Simulation summary

DFT-r2SCAN run on Ag1 As1 Ga2 Se2 (100) surface (I-4m2), 6.0 Å thick film finished: theoretical band gap = 0.00 eV